DFT results

With RPBE-D3//r²SCAN+rVV10, we obtain for SiMe3(NHSiMe3) adsorbed on bare β-Si3N4(0001) (coverage 0.67 per nm², reacted: split into Si2C5H16N (on N and Si) and CH3 (on Si), 1 Si-C bond opened) (remark: not checked against measurements; the surface is metastable, as it has a lower form; other products may be lower) an adsorption energy with surface reaction, referenced to the gas-phase molecule (exothermic negative) of -4.78 eV.
With r²SCAN+rVV10, we obtain for SiH2(NEt2)2 adsorbed on bare Ti(0001) (coverage 0.64 per nm², reacted: split into SiC8H20N2 (on Ti) and 2 × H (on Ti), 1 Si-H and 1 C-H bonds opened) (remark: this method missed its lab check; the slab's magnetism is unchecked; the slab's magnetism is probably much exaggerated) an adsorption energy with surface reaction, referenced to the gas-phase molecule (exothermic negative) of -4.65 eV.